First-principles data

bare α-Al2O3(0001), reaction SiH(NMe2)3 → SiH(NMe2)2* + NMe2* (dissociative adsorption), 1.37 nm² cell by r2SCAN+rVV10 (remark: so low a frequency is only rough) => lower bound on the transition state's imaginary frequency 194 cm-1
OH-terminated α-cristobalite SiO$_{2}$(101) with 4.9 OH nm⁻² as single silanols, reaction O-ZrI3* + NH3 → O-ZrI2(NH2)* + HI (co-reactant's ligand exchange; following O-H* + ZrI4 → O-ZrI3* + HI; the grafted Zr is bonded to one O and one OH of the surface), periodic cell with a 1.63 nm² cross section by r2SCAN+rVV10 => lower bound on the transition state's imaginary frequency 378 cm-1
pristine GaP(110), reaction As(CH3)3(g) → As(CH3)2* + CH3* (dissociative adsorption; As(CH3)2 goes to the P atom and CH3 to the Ga atom) at two bonded surface atoms (bare Ga and bare P), periodic cell with a 1.25 nm² cross section by r2SCAN+rVV10 (remark: so low a frequency is only rough) => lower bound on the transition state's imaginary frequency 195 cm-1
bare hexagonal La2O3(0001), etch step COF2(g) → COF (on 1 La and 1 O) + F (on 3 La), with the surface's La-O formed (COF2 breaking its C-F bond), 1.20 nm² cell by r2SCAN+rVV10 (remark: the saddle covers only a later part of the step; so low a frequency is only rough) => lower bound on the transition state's imaginary frequency 160 cm-1
otherwise hydrogen-terminated 4H-SiC(11$\bar{2}$0) surface, reaction F* + H* → HF(g) (recombinative desorption) at two bonded surface atoms (Si-F and C-H), periodic cell with a 1.07 nm² cross section by r2SCAN+rVV10 (remark: so low a frequency is only rough) => lower bound on the transition state's imaginary frequency 52 cm-1